DFT results

| compound | system | theory | remark | Fermi level above the amorphous Al<sub>2</sub>O<sub>3</sub> VBM at which charge states +4 and +2 have equal formation energy [eV] |
|---|---|---|---|---|
| an O vacancy with added 2 H near the interface of amorphous Al2O3 on amorphous SiO2 | 0.5 Å into the amorphous SiO2 from interface 1 | r²SCAN | one site in one model; the passivant doesn't stay bonded at the defect; includes a wider rearrangement of the stack; an unsure charge correction; the same calculation in HSE06 missed its lab check | 0.76 |